Simulation summary

transition-state theory on HSE06-D3(BJ)//r²SCAN+rVV10 run on amorphous HfO2 with 6.7×10¹⁴ OH/cm², reaction Hf(NMe2)4 → HfC8H24N4(H)* (in which the surface's O-H bond parts, with what it took from the surface in brackets; Hf(NMe2)4 = tetrakis(dimethylamido)hafnium) at a full inhibitor layer of phenylphosphonic acid (bound by PhPO3H2 + OH* → PC6H5O3* + H* + H2O; 3.3 per nm²), less one molecule per cell,, 1.19 nm² cell, gas at 10 Pa (remark: not checked against measurements; from a constrained structure, not a true saddle; one patch of a glass that a learned potential made; the top may be a constrained point on the way into the layer; with estimated vibrations) finished: log10 of the rate constant from the adsorbed state in s⁻¹ at 250 °C = 2.3